Within r2SCAN+rVV10, Al₂IrO₆ (P-31m, trigonal) is found to have a ρ of 5.92 g/cm3, an E_compound − E_competing phases of 276 meV atom⁻¹ and a cohesive energy per atom of 5.52 eV/atom. Within r²SCAN, U₃N₅ (P2₁/c, monoclinic) is found to have a computed Eg (direct) of 0.29 eV. Mg₂Si₂AsP₃ (C2, monoclinic) was studied in HSE, where its computed bandgap energy equals 1.93 eV. Within r2SCAN+rVV10, Au2Sc2SnS4 (Cm) is found to have a ρ of 6.50 g/cm3, an E_compound − E_competing phases of 51 meV atom⁻¹, a cohesive energy per atom of 4.83 eV/atom and a density of states at the Fermi energy of 0.09 per eV per atom. InIrS₃ (C2/m, monoclinic) (no spin) was studied in r2SCAN+rVV10, where its volume equals 19.8 Å³ per atom. BiMoSbSe₅ (P1, triclinic) was studied in r2SCAN+rVV10, where its enthalpy of formation equals -0.47 eV/atom. Within r²SCAN, Mg5B2 (R-3m) is found to have a volume of 16.8 Å³ per atom. Within r²SCAN, Fe2Rh3Be4Si (P4/mmm) is found to have a volume of 10.5 Å³ per atom. ZrTiCu2Al2 (I-42d) was studied in HSE, where its computed bandgap energy equals 0.00 eV. HfFe₃As₄ (Pm, monoclinic) was studied in r²SCAN, where its magnetic moment per atom equals 0.00 μB/atom. Within revTPSS, Sr₄Ti₃VN₈ (P4mm, tetragonal) is found to have a largest atom-resolved magnetic moment of 0.48 Bohr magnetons, a magnetization of 0.00 T, a spin polarization ratio at the Fermi energy (absolute value) of 0.00 % and an E(lowest non-FM order) − E(FM) of -53 meV per magnetic atom. Rh₂WO₇ (Pc, monoclinic) was studied in r2SCAN+rVV10, where its ρ equals 7.66 g/cm3, its E_compound − E_competing phases equals 44 meV atom⁻¹, its cohesive energy per atom equals 5.49 eV/atom and its density of states at the Fermi energy equals 0.22 per eV per atom.